Computed values

cadmium telluride, (V_{Te}–H_{i}) defect complex, charge state +1 | r²SCAN (remark: such values missed their lab check, which had only other elements) | Cd 3d binding-energy shift from the defect-free crystal in the initial-state approximation (average of 2 atoms 2.2 Å from the defect center) 0.37 eV | Cd 3d binding-energy shift from the defect-free crystal in the initial-state approximation (average of 2 atoms 3.9 Å from the defect center) 0.65 eV | Te 3d binding-energy shift from the defect-free crystal in the initial-state approximation (average of 3 atoms 4.2 Å from the defect center) 0.20 eV | initial-state Te 3d BE shift vs. pristine bulk (one atom at 4.3 Å from the defect center, lower-valued of 2 distinct environments there) 0.20 eV | initial-state Te 3d core-level binding energy shift relative to the pristine crystal, averaged over 2 atoms at 4.3 Å from the defect center (higher value of 2 inequivalent site types at that distance) 0.30 eV | Te 3d binding-energy shift from the defect-free crystal in the initial-state approximation (average of 2 atoms 4.7 Å from the defect center) 0.35 eV